In_Al in chalcopyrite AlCuSe2 (space group I-42d) (1 in every 8 substituted) was studied in hybrid DFT (HSE06), where its computed largest energy gap near the Fermi level equals 2.024 eV and its computed energy of the lowest unoccupied state relative to the highest occupied state equals 2.024 eV. In experiments on undoped AlCuSe2 (I-42d), the band gap is 2.7 eV.
Sn_Sb (site 4 of 7) in AlGa5InSb7 (space group Cm) (1 in every 21 substituted) was studied in MACE-MPA-0 (machine-learned potential), where its ΔE_sub equals 0.4 eV.